DFT results

We ran LC-ωPBE-D3(BJ)/SMD//B3LYP-D4 on the aqueous cleavage of the Si-P bond of SiH2(OH)-PH2 (a cluster model of phosphorus-doped silicon) by water (helped by NH3) (3 additional explicit H₂O, etchant at 1 mol L⁻¹, associative reaction path) (remark: this method missed its lab check) and found that its Gibbs energy of the product complex relative to the separated reactants (25 °C) is -54.9 kJ/mol.
When the aqueous cleavage of the Si-Sb bond of SiF3-SbH2 (a cluster model of antimony-doped silicon) by water (neat H₂O, associative path, 3 added explicit H₂O) is calculated with ωB97M-V/SMD//B3LYP-D4 (remark: this method missed its lab check), the Gibbs energy of the product complex relative to the separated reactants (25 °C) is -59.0 kJ/mol.
When the aqueous cleavage of the Si-Si bond of Si(SiH3)F2-SiH3 (a cluster model of silicon) by HF (3 further explicit waters, etchant at 1 mol/L, associative path) is calculated with ωB97M-V/C-PCM//B3LYP-D4 (remark: this method missed its lab check), the Gibbs energy of the product complex relative to the separated reactants (25 °C) is -93.9 kJ/mol.
When Si–O bond cleavage in SiF3-OSiF3 (a cluster model of SiO2) by HF in aqueous solution (3 additional explicit H₂O, etchant at 1 mol L⁻¹, associative reaction path) is calculated with ωB97M-V/C-PCM//B3LYP-D4 (remark: this method missed its lab check), the Gibbs energy of the product complex relative to the separated reactants (25 °C) is 3.0 kJ/mol.
When the aqueous cleavage of the Si-C bond of SiF3-CH2SiH3 (a cluster model of SiC or SiCO) by water (helped by ethylenediamine) (3 further explicit waters, etchant at 1 mol/L, associative path) is calculated with r²SCAN-D4/SMD//B3LYP-D4 (remark: this method missed its lab check), the Gibbs energy of the product complex relative to the separated reactants (25 °C) is -121.8 kJ/mol.